| Formula | Symmetry | Theory | Result |
|---|---|---|---|
| CsUSe2 | R-3m, No. 166 | r²SCAN+rVV10 | nearest neighbours (U–Se) 2.96 Å; nearest neighbours (Cs–Se) 3.58 Å |
| NpFe2Ge2 | C2/m, No. 12 | DFT-r2SCAN | nearest neighbours (Fe–Ge) 2.46 Å; nearest neighbours (Np–Ge) 3.08 Å |
| BAsO3 | P-1, No. 2 | r²SCAN+rVV10 | nearest neighbours (B–O) 1.37 Å; nearest neighbours (As–O) 1.79 Å |
| NbNi12Si3 | P4/mmm, No. 123 | DFT-r2SCAN | nearest neighbours (Ni–Si) 2.42 Å; nearest neighbours (Ni–Ni) 2.45 Å; nearest neighbours (Nb–Ni) 2.49 Å |
| TlLa2CuS4 | Cmcm, No. 63 | r²SCAN+rVV10 | nearest neighbours (Cu–S) 2.32 Å; nearest neighbours (La–S) 2.79 Å; nearest neighbours (Tl–S) 3.25 Å |
| Pd3HgH | Pm-3m, No. 221 | DFT-r2SCAN | nearest neighbours (Pd–H) 2.03 Å; nearest neighbours (Pd–Hg) 2.87 Å |
| LaAlTe3 | C2/m, No. 12 | r²SCAN+rVV10 | nearest neighbours (Al–Te) 2.58 Å; nearest neighbours (La–Te) 3.29 Å |
| YAuTe2 | Cm | r²SCAN+rVV10 | nearest neighbours (Au–Te) 2.70 Å; nearest neighbours (Y–Te) 3.00 Å; nearest neighbours (Y–Au) 3.02 Å |